Computed values

Q: What does r2SCAN+rVV10 give for one triplet O2 molecule in HfAl2O5 (amorphous) (site of lowest insertion energy in one supercell, nearest atom of the unperturbed glass 1.35 Å from its center, tightest contact O–Al 2.11 Å, thermal motion neglected) (remark: a learned potential made the glass; bonds of the glass change; the search can miss sites where the gas takes an electron or reacts)?
A: The atoms-in-molecules (AIM) net molecular charge is -0.19 e, the ratio of the molecule's spin magnetic moment to its gas-phase value is 0.91, the intramolecular bond length is 1.234 Å, the max. atomic displ. (host atoms) is 1.72 Å, the strain energy of the glass network is 1.05 eV and the residual network strain energy once the penetrant is removed is 0.52 eV.

Q: What does r2SCAN+rVV10 give for one triplet O2 molecule in MgSiO3 (amorphous) (at one cell's bottleneck, in a ring of 4 Mg, 2 Si and 6 O atoms, centred 1.98 Å from the nearest atom of the undisturbed glass, closest contact O to Mg 2.11 Å, at the transition state) (remark: a learned potential made the glass; bonds of the glass change; the search can miss sites where the gas takes an electron or reacts; counted from a lower form of the glass; the gas is partly an ion, which semilocal DFT favours)?
A: The atoms-in-molecules (AIM) net molecular charge is -0.34 e, the ratio of the molecule's spin magnetic moment to its gas-phase value is 0.84, the intramolecular bond length is 1.256 Å, the max. atomic displ. (host atoms) is 0.98 Å and the strain energy of the glass network is 1.31 eV.

Q: What does r2SCAN+rVV10 give for one H2 molecule in La2Si2O7 (amorphous) (at one cell's bottleneck, in a ring of 2 La, 3 Si and 5 O atoms, centred 1.76 Å from the nearest atom of the undisturbed glass, closest contact H to O 1.96 Å, at the transition state) (remark: a learned potential made the glass; a structure isn't fully relaxed; the top is approximate, as no saddle converged)?
A: The atoms-in-molecules (AIM) net molecular charge is -0.02 e, the intramolecular bond length is 0.740 Å, the max. atomic displ. (host atoms) is 0.52 Å and the strain energy of the glass network is 0.39 eV.

Task: estimate the r2SCAN+rVV10 result for one HF molecule in amorphous Si30B8O72 (borosilicate glass, 4 B : 15 Si) (site of lowest insertion energy in one supercell, nearest atom of the unperturbed glass 2.59 Å from its center, tightest contact H–O 1.69 Å, thermal motion neglected) (remark: the glass is a bond-switching model).
Answer: atoms-in-molecules (AIM) net molecular charge -0.03 e, intramolecular bond length 0.955 Å, max. atomic displ. (host atoms) 0.11 Å and strain energy of the glass network 0.07 eV

Q: What does r2SCAN+rVV10 give for one N2 molecule in amorphous TiSi2O6 (at one cell's bottleneck, in a ring of 2 Ti, 4 Si and 6 O atoms, centred 2.24 Å from the nearest atom of the undisturbed glass, closest contact N to O 2.55 Å, at the transition state) (remark: a learned potential made the glass; bonds of the glass change)?
A: The atoms-in-molecules (AIM) net molecular charge is -0.04 e, the intramolecular bond length is 1.114 Å, the max. atomic displ. (host atoms) is 0.73 Å and the strain energy of the glass network is 0.37 eV.

Task: estimate the r2SCAN+rVV10 result for one N2 molecule in Ga2O3 (amorphous) (at one cell's bottleneck, in a ring of 5 Ga and 5 O atoms, centred 1.44 Å from the nearest atom of the undisturbed glass, closest contact N to Ga 2.26 Å, at the transition state) (remark: a learned potential made the glass; bonds of the glass change; for the intact gas, which may also react with the glass; a lower path may be missing).
Answer: atoms-in-molecules (AIM) net molecular charge -0.16 e, intramolecular bond length 1.120 Å, max. atomic displ. (host atoms) 1.45 Å and strain energy of the glass network 1.79 eV

Q: What does r2SCAN+rVV10 give for one H2 molecule in CaMgSi2O6 (amorphous) (at one cell's bottleneck, in a ring of 1 Mg, 4 Si and 5 O atoms, centred 1.88 Å from the nearest atom of the undisturbed glass, closest contact H to Mg 1.98 Å, at the transition state) (remark: a learned potential made the glass; bonds of the glass change; a lower path may be missing)?
A: The atoms-in-molecules (AIM) net molecular charge is -0.03 e, the intramolecular bond length is 0.744 Å, the max. atomic displ. (host atoms) is 0.72 Å and the strain energy of the glass network is 0.29 eV.

Q: What does r2SCAN+rVV10 give for one H2 molecule in amorphous Na2Si2O5 (at one cell's lowest site, centred 2.57 Å from the nearest atom of the undisturbed glass, closest contact H to Na 2.51 Å, at rest) (remark: a learned potential made the glass)?
A: The atoms-in-molecules (AIM) net molecular charge is -0.01 e, the intramolecular bond length is 0.751 Å, the max. atomic displ. (host atoms) is 0.04 Å and the strain energy of the glass network is 0.00 eV.

Task: estimate the r2SCAN+rVV10 result for one N2 molecule in SnO2 (amorphous) (site of lowest insertion energy in one supercell, nearest atom of the unperturbed glass 2.13 Å from its center, tightest contact N–Sn 2.26 Å, thermal motion neglected) (remark: a learned potential made the glass; for the intact gas, which may also react with the glass).
Answer: atoms-in-molecules (AIM) net molecular charge -0.11 e, intramolecular bond length 1.110 Å, max. atomic displ. (host atoms) 0.38 Å and strain energy of the glass network 0.68 eV

Q: What does r2SCAN+rVV10 give for one NO molecule in SiBCN (amorphous, 8 at% H, model formula Si28B24N54C8H10) (at one cell's bottleneck, in a ring of 8 Si, 3 B and 11 N atoms, centred 1.95 Å from the nearest atom of the undisturbed glass, closest contact O to H 2.00 Å, at the transition state) (remark: the glass is a bond-switching model; the search can miss sites where the gas takes an electron or reacts; for the intact gas, which may also react with the glass)?
A: The atoms-in-molecules (AIM) net molecular charge is -0.13 e, the ratio of the molecule's spin magnetic moment to its gas-phase value is 0.94, the intramolecular bond length is 1.172 Å, the max. atomic displ. (host atoms) is 0.16 Å and the strain energy of the glass network is 0.19 eV.

Q: What does r2SCAN+rVV10 give for one triplet O2 molecule in Hf2Si2O5N2 (amorphous) (static, min.-energy site, 1 cell, d(center–nearest atom) = 2.63 Å in pristine glass, min. contact d(O···O) = 2.66 Å) (remark: a learned potential made the glass; the search can miss sites where the gas takes an electron or reacts)?
A: The atoms-in-molecules (AIM) net molecular charge is -0.04 e, the ratio of the molecule's spin magnetic moment to its gas-phase value is 0.99, the intramolecular bond length is 1.225 Å, the max. atomic displ. (host atoms) is 0.13 Å and the strain energy of the glass network is 0.05 eV.

Task: estimate the r2SCAN+rVV10 result for one H2 molecule in Si-rich a-SiN:H with 13 at.% H (Si52N56H16 model) (static, min.-energy site, 1 cell, d(center–nearest atom) = 2.48 Å in pristine glass, min. contact d(H···H) = 2.20 Å) (remark: the glass is a bond-switching model).
Answer: atoms-in-molecules (AIM) net molecular charge -0.01 e, intramolecular bond length 0.748 Å, max. atomic displ. (host atoms) 0.67 Å and strain energy of the glass network 0.00 eV

Task: estimate the r2SCAN+rVV10 result for one H2O molecule in amorphous In2O3 (at one cell's lowest site, centred 2.22 Å from the nearest atom of the undisturbed glass, closest contact H to O 1.37 Å, at rest) (remark: a learned potential made the glass; for the intact gas, which may also react with the glass).
Answer: atoms-in-molecules (AIM) net molecular charge -0.08 e, largest bond distance within the molecule 1.075 Å, max. atomic displ. (host atoms) 0.22 Å and strain energy of the glass network 0.46 eV

Q: What does r2SCAN+rVV10 give for one H2 molecule in amorphous GeSe (at one cell's bottleneck, in a ring of 11 Ge and 5 Se atoms, centred 2.08 Å from the nearest atom of the undisturbed glass, closest contact H to Se 2.41 Å, at the transition state) (remark: a learned potential made the glass)?
A: The atoms-in-molecules (AIM) net molecular charge is -0.03 e, the intramolecular bond length is 0.746 Å, the max. atomic displ. (host atoms) is 0.61 Å and the strain energy of the glass network is 0.29 eV.